compound & case & method & remark & result \\
\hline
a-InGaZnO₄ at a low density of 5.24 g/cm³ & O atom (bonded to 3 In and 1 Ga at 1.87 to 2.34 Å), defect-free, quenched sample 6 & LAK on r2SCAN geometries & such values missed their lab check; a learned potential made the glass & ¹⁷O quadrupole coupling constant (C_Q) 1.59 MHz \\
amorphous In-Ga-Zn-O (In:Ga:Zn = 5:1:6) & O atom (bonded to 2 In and 1 Zn; 1.56 Å from the defect) at an O vacancy holding two H (charge +2; as one H on metal and a hydroxyl; the missing O was bonded to 1 In, 1 Ga and 1 Zn; nearest metals Zn at 1.7 Å, Ga at 2.0 Å, In at 2.8 Å, Zn at 3.3 Å and Zn at 3.3 Å) & LAK on r2SCAN geometries & such values missed their lab check; a learned potential made the glass & ¹⁷O quadrupole coupling constant (C_Q) 2.25 MHz \\
amorphous-phase In₂O₃ & O atom (bonded to 4 In; 2.91 Å from the defect) at interstitial H (charge -1; as H on metal; nearest metals In at 1.8 Å, In at 2.0 Å, In at 3.1 Å, In at 3.4 Å and In at 3.4 Å) & r2SCAN meta-GGA & such values missed their lab check; a learned potential made the glass; usually not the lowest form at this charge; includes a lasting rearrangement of the glass & ¹⁷O quadrupole coupling constant (C_Q) 2.40 MHz; quadrupolar asymmetry 0.57 \\
amorphous In-Ga-Zn-O (In:Ga:Zn = 1:1:2) & O atom (of a hydroxyl; neighbours Ga at 1.85 Å (which has 4 O), In at 2.36 Å (4 O), In at 2.44 Å (5 O); H at 0.984 Å; 0.98 Å from the defect) at interstitial H (charge -1; as a hydroxyl; nearest metals Ga at 2.4 Å, In at 2.7 Å, In at 2.8 Å, Zn at 3.0 Å and In at 3.0 Å) & HSE06 on r2SCAN geometries & such values missed their lab check; a learned potential made the glass; it may ionize in a larger cell; metals trap two of the electrons, and in HSE06 such forms are almost never as stable as charge +1; includes a lasting rearrangement of the glass & ¹⁷O quadrupole coupling constant (C_Q) -5.65 MHz; quadrupolar asymmetry 0.52 \\
amorphous In-Ga-Zn-O (In:Ga:Zn = 1:4:1) & O atom (bonded to 1 In, 2 Ga and 1 Zn; 2.69 Å from the defect) at interstitial H (charge -1; as H on metal; nearest metals Ga at 1.6 Å, Ga at 2.5 Å, In at 2.7 Å, Ga at 2.9 Å and Ga at 3.4 Å) & r2SCAN meta-GGA & such values missed their lab check; a learned potential made the glass; usually not the lowest form at this charge & ¹⁷O quadrupole coupling constant (C_Q) 5.12 MHz; quadrupolar asymmetry 0.10 \\
amorphous In-Ga-Zn-O (In:Ga:Zn = 1:2:1) & O atom (bonded to 1 In and 2 Ga; 3.09 Å from the defect) at an O vacancy (charge 0; the missing O was bonded to 2 Ga and 1 Zn; nearest metals Ga at 1.5 Å, Ga at 1.6 Å, Zn at 2.1 Å, Zn at 3.4 Å and Ga at 3.5 Å) & r2SCAN meta-GGA & such values missed their lab check; a learned potential made the glass & ¹⁷O quadrupole coupling constant (C_Q) 5.30 MHz; quadrupolar asymmetry 0.51 \\
amorphous InZnO_x (In/Zn = 1/1) & O atom (bonded to 1 In and 2 Zn; to 1 In and 3 Zn without the defect; 3.70 Å from the defect) at interstitial H (charge -1; as a hydroxyl; nearest metals Zn at 2.7 Å, In at 2.7 Å, In at 2.8 Å, Zn at 2.8 Å and In at 3.0 Å) & r2SCAN meta-GGA & such values missed their lab check; a learned potential made the glass; it may ionize in a larger cell; metals trap two of the electrons, and in HSE06 such forms are almost never as stable as charge +1; includes a lasting rearrangement of the glass & ¹⁷O quadrupole coupling constant (C_Q) 3.58 MHz; quadrupolar asymmetry 0.05 \\
amorphous In-Ga-Zn-O (In:Ga:Zn = 2:1:1) & O atom (bonded to 2 In, 1 Ga and 1 Zn; 2.63 Å from the defect) at an O vacancy (charge 0; the missing O was bonded to 2 In and 2 Zn; nearest metals Zn at 1.6 Å, Zn at 1.9 Å, In at 2.1 Å, In at 2.5 Å and Ga at 3.4 Å) & r2SCAN meta-GGA & such values missed their lab check; a learned potential made the glass & ¹⁷O quadrupole coupling constant (C_Q) -1.76 MHz; quadrupolar asymmetry 0.43 \\